Q: What does PBE0-D3(BJ)//ωB97X-D3(BJ) give for dissociative ionization of gas-phase MoSCl₂ by electron impact to give MoSCl⁺ + Cl + 2e⁻ (remark: not checked against measurements)?
A: The thermochemical threshold energy at 0 K is 12.39 eV.

Task: estimate the harmonic transition-state theory on r2SCAN+rVV10//rev-vdW-DF2 result for the reaction star-C4* → CCC* + C* on Si-terminated C54-TiSi2(111) (star-C4: three bare carbon atoms around a fourth) (remark: the same calculation in rev-vdW-DF2 missed its lab check on barriers; the surface itself rearranges).
Answer: log10 of the forward rate constant in s⁻¹ (200 °C) 1.5, log10 of the forward rate constant in s⁻¹ (300 °C) 3.6, log10 of the forward rate constant in s⁻¹ (400 °C) 5.1 and log10 of the backward rate constant in s⁻¹ (300 °C, per site at unit coverages) 3.9

Q: What does PBEsol on HSE06 geometries give for Ag at a substitutional site in elemental silicon (Si) (charge -1, spin 1, about C3v symmetry, nucleus: Si with 4 Si at 2.36 Å, 7.69 Å from the atom with the most spin, mean of 6 alike) (remark: the ground state is unsure; the isotropic part lacks core polarization)?
A: The isotropic ²⁹Si hyperfine coupling a is -5.15 MHz and the axial ²⁹Si hyperfine coupling b (A∥ = a + 2b) is -1.08 MHz.

Q: What does PBE0-D3(BJ)/SMD//B3LYP-D4 give for hydrolysis of the Si–N bond in the silicon nitride cluster model Si(OH)₂F-NHSiH₃ by water in aqueous solution (3 additional explicit water molecules, pure water, associative mechanism) (remark: this method missed its lab check; the change with temperature is unreliable; ωB97M-V's Si-N barriers are far below those from measured etch rates)?
A: The log10 of the Eyring rate per bond in s⁻¹ (80 °C, in pure water) is 3.7 and the log10 of the Eyring rate per bond in s⁻¹ (160 °C, in pure water) is 3.5.

Q: What does DD-r2SCAN give for a substitutional Au impurity at the Al site in aluminium nitride (AlN) (lowest-energy configuration for each charge state) (remark: not checked against measurements)?
A: The transition level above valence band (0/-1) is 2.51 eV, the pressure coefficient of the transition level's height above the valence band (0/-1) is 7 meV/GPa and the pressure coefficient of the transition level's depth below the conduction band (0/-1) is 37 meV/GPa.

Task: estimate the r²SCAN result for an O atom (bonded to 1 In, 1 Ga and 1 Zn; 2.51 Å from the defect) at an O vacancy holding one H (charge -1; as H on metal; the missing O was bonded to 1 Ga and 2 Zn; nearest metals Zn at 1.8 Å, Zn at 2.5 Å, Ga at 2.7 Å, Zn at 3.4 Å and Ga at 3.8 Å) in low-density non-crystalline InGaZnO₄ (mass density 5.53 g/cm³) (remark: not checked against measurements; a learned potential made the glass; metals trap two of the electrons, and in HSE06 such forms are almost never as stable as charge +1; without the cell's charged background, about 0.2 eV higher per unit of positive charge; with the core hole its sign may differ).
Answer: initial-state O 1s binding-energy shift (relative to its element's mean in the defect-free film) 0.13 eV and initial-state O 1s binding-energy shift (relative to the same atom without the defect) 0.25 eV

Q: What does GGA-PBEsol give for 4-atom Mn cluster on the Ru(0001) surface (most favorable adsorption geometry found, cluster unreacted with the surface) (remark: the same calculation in r2SCAN+rVV10 missed its lab check)?
A: The binding energy per atom against isolated adatoms (positive if bound) is 0.17 eV, the energy to detach one atom as an isolated adatom is 0.23 eV, the binding energy per atom against free atoms (positive if bound) is 4.16 eV and the energy to split into adsorbed clusters of 2 and 2 atoms is 0.50 eV.

Q: What does HSE give for a substitutional P impurity at the Al site in α-aluminium oxide (total magnetization (μB): 1 for q = -3, 0 for q = -4) (remark: one charge is never the lowest (negative U); an unsure charge correction)?
A: The transition level above valence band (-3/-4) is 7.09 eV and the transition level below conduction band (-3/-4) is 1.03 eV.

Task: estimate the r2SCAN-D4/SMD//B3LYP-D4 result for the aqueous etch step in which H2O cleaves the Si-Si bond of Si(GeH₃)₂(OH)-SiH₃ (cluster model of SiGe) (direct mechanism in pure water, no adduct, 3 extra explicit H2O) (remark: this method missed its lab check; the change with temperature is unreliable).
Answer: log10 of the Eyring rate per bond in s⁻¹ (80 °C, in pure water) -3.6 and log10 of the Eyring rate per bond in s⁻¹ (160 °C, in pure water) -2.0

Q: What does r2SCAN+rVV10 give for strontium-doped ZrO₂ in the polar Pca2_1 phase, Sr on 3.12% of cation sites with compensating V_O on 1.56% of O sites ((111) epitaxial film, 0% biaxial strain, alloy modeled by one Zr₃₁SrO₆₃ SQS) (remark: not checked against measurements)?
A: The mean static permittivity (at fixed strain) is 25.2, the static permittivity normal to the film (at fixed strain) is 25.6, the mean optical permittivity is 4.99, the static permittivity along the long axis a (at fixed strain) is 21.6, the static permittivity along b (at fixed strain) is 26.3 and the static permittivity along the polar axis c (at fixed strain) is 27.6.

Task: estimate the rev-vdW-DF2 result for solid Cu(S2CNMe2)2 (C2/c phase, molecular solid, 4 formula units in each primitive cell) (remark: this method missed its lab check on differences between like compounds).
Answer: change in zero-point energy on sublimation -3.7 kJ/mol

Task: estimate the r2SCAN+rVV10 result for MoF6 adsorbed on bare cubic TaN(100), distorted (A = 1.54 nm² per cell) (remark: not checked against measurements; a structure isn't fully relaxed; the ideal slab's distortion is peculiar to this cell).
Answer: molecular adsorption energy (negative if bound) -5.88 eV